{"formula": "dinickel silicide", "sg": "Pnma, #62", "case": "S bound to the Si vacancy", "xc": "DFT (r2SCAN)", "remark": "not checked against measurements; the small cell strains the interstitial, raising its energy", "log₁₀ c_v for 50% S trapping at 100 °C (c_v in vacancies per host atom)": -63.4, "log₁₀ c_v for 50% S trapping at 400 °C (c_v in vacancies per host atom)": -35.4, "log₁₀ c_v for 50% S trapping at 800 °C (c_v in vacancies per host atom)": -22.3}
{"formula": "gallium nitride", "case": "Ga-site Os (Os_Ga), charge +2, spin 1/2, about Cs symmetry, nucleus: N with 1 Os at 1.88 Å and 3 Ga at 2.02 to 2.06 Å, 1.88 Å from the atom with the most spin, mean of 2 alike", "xc": "r2SCAN on HSE06 geometries", "remark": "in a test radical the isotropic part was over 25% off the all-electron value", "isotropic hyperfine parameter A_iso of ¹⁴N [MHz]": 3.65, "nitrogen-14 anisotropic hyperfine parameter (A∥ − a)/2 [MHz]": 3.93}